First-principles data

[DFT (r2SCAN)] Pd5B2 [C2/c], (11-1) surface: surface energy = 1.62 J/m2
[DFT (r2SCAN)] BiCaO₆SrY (112) [P1̄]: surface energy = 1.24 J/m2
[DFT (r2SCAN)] Ru₄Sc₁₁ (311) [Fm3̄m]: surface energy = 1.56 J/m2
[DFT (r2SCAN)] V2Ru3Si [Cmmm], (100) surface: surface energy = 2.41 J/m2
[DFT (r2SCAN)] ClO₄₈Rh₁₆W₇ (010) [Fmmm]: surface energy = 1.01 J/m2
[DFT (r2SCAN)] Ba2ZnMoO6 [Fm-3m], (210) surface: surface energy = 0.98 J/m2
[DFT (r2SCAN)] monoclinic LaO₄Ta (102̄): surface energy = 1.01 J/m2
[DFT (r2SCAN)] Mg2Pt5Ge [Pbam], (041) surface: surface energy = 1.53 J/m2
[DFT (r2SCAN)] Mn₅Si (112̄) [C2/m]: surface energy = 1.57 J/m2
[DFT (r2SCAN)] Mg₆S₅Se (101̄) [C2/m]: surface energy = 0.47 J/m2
[DFT-PBEsol] Ge₂InSb (112) [I4̄2d]: surface energy = 0.53 J/m2
[DFT (r2SCAN)] GaO₆RuSr₂ (311̄) [C2/m]: surface energy = 1.34 J/m2